LaTc4Ge2 in Cmmm by r2SCAN meta-GGA -> mean imaginary dielectric constant ε₂ due to interband transitions at wavelengths of 800 to 2500 nm 25
intermetallic La3IrPd2Sn3 in No. 189 by r2SCAN meta-GGA -> mean imaginary dielectric constant ε₂ due to interband transitions at wavelengths of 800 to 2500 nm 17
intermetallic NbAl2 in No. 63 by r2SCAN meta-GGA -> mean imaginary dielectric constant ε₂ due to interband transitions at wavelengths of 800 to 2500 nm 25
intermetallic Mg2Ag2Au5 in No. 2 by r2SCAN meta-GGA -> mean imaginary dielectric constant ε₂ due to interband transitions at wavelengths of 800 to 2500 nm 41